DFT results

Within DFT (r2SCAN), SrHg2Sn2 [C2/m] is found to have a hyperbolic bandwidth of 0.00 eV and an average interband ε₂ between 800 and 2500 nm of 32. C32H24Cl2Cu2N4O6 [P-1] was studied in r2SCAN+rVV10, where its net magnetization equals 0.033 T. Within DFT (r2SCAN), Zr4InGe [P4/mcc] is found to have a volume-normalized absorption cross section of a small nanosphere in water (400–700 nm) of 18 μm²/μm³ and a volume-normalized absorption cross section of a small nanosphere in water (700–1350 nm) of 5.6 μm²/μm³. Within DFT (r2SCAN), Zr2TaRu [Imm2] is found to have a real dielectric function ε1(633 nm) of -0.30 and an imaginary part of the dielectric function at 633 nm of 31. La4Ni2Rh [Fdd2] was studied in DFT (r2SCAN), where its nearest-neighbour bond length d(La–Ni) equals 2.77 Å and its nearest-neighbour bond length d(La–Rh) equals 2.81 Å. BaCuAmS3 [Cmcm] was studied in DFT (r2SCAN), where its Ba 5d projected DOS at the Fermi level (states/eV per Ba atom) equals 0.051, its Cu 3d projected DOS at the Fermi level (states/eV per Cu atom) equals 0.093, its Am 6d projected DOS at the Fermi level (states/eV per Am atom) equals 0.057, its Am 5f projected DOS at the Fermi level (states/eV per Am atom) equals 1.83 and its S 3p projected DOS at the Fermi level (states/eV per S atom) equals 0.17. SrGaO(BO3) [Pccn] was studied in DFT (r2SCAN), where its second-order elastic constant C44 equals 17.3 GPa, its second-order elastic constant C55 equals 33.5 GPa and its second-order elastic constant C66 equals 23.2 GPa. Within DFT (r2SCAN), MgNiZn4 [Pmma] is found to have an average Bader volume of Mg of 6.0 Å³, an average Bader volume of Ni of 14.2 Å³ and an average Bader volume of Zn of 16.4 Å³. Within r2SCAN+rVV10, La6Ge2PN [P21/c] is found to have a zz component of the N electric-field-gradient tensor in its principal axis system of 0.46 ×10²¹ V/m², a nitrogen electric field gradient (EFG) asymmetry parameter of 0.43, an abs(CQ) for N of 0.226 MHz and a frequency of the uppermost N NQR line of 0.194 MHz. Within r2SCAN+rVV10, Sr4GaBi4 [P42/nmc] is found to have a per-atom electron population of the occupied Ga(4s) states of 1.2, an occupied Ga 4s band center relative to the Fermi level of -6.55 eV, a per-atom electron population of the occupied Ga(4p) states of 2.2, a per-atom electron population of the occupied Bi(6s) states of 1.8, an occupied Bi 6s band center relative to the Fermi level of -10.13 eV and a per-atom electron population of the occupied Bi(6p) states of 4.4. CaHfAs2 [R-3m] was studied in DFT (r2SCAN), where its atomic volume equals 23 Å^3/atom. YPd2In [P63/mmc] was studied in DFT (r2SCAN) (remark: metallic, and in good metals electrons carry most of the heat), where its B/G equals 3.17, its longitudinal sound velocity equals 4.26 km/s, its shear wave velocity equals 2.01 km/s, its Debye sound velocity vD equals 2.26 km/s, its θ_Debye equals 247 K and its minimum lattice thermal conductivity κ_min equals 0.62 W m⁻¹ K⁻¹. NaZnSb [P4/nmm] was studied in DFT (r2SCAN), where its B/G equals 2.29, its longitudinal sound velocity equals 3.37 km/s, its shear wave velocity equals 1.77 km/s, its Debye sound velocity vD equals 1.98 km/s, its θ_Debye equals 204 K and its minimum lattice thermal conductivity κ_min equals 0.46 W m⁻¹ K⁻¹. Mg3Pd2Zn [P4/mmm] was studied in DFT (r2SCAN), where its atomic volume equals 16 Å^3/atom. Within r2SCAN+rVV10, MnTaTe4 [C2/m] is found to have a per-atom electron population of the occupied Te(5p) states of 4.4 and an occupied Te 5p band center relative to the Fermi level of -2.97 eV. Within GW (G₀W₀@r2SCAN), matlockite-type BaClF is found to have a calculated bandgap of 8.6 eV.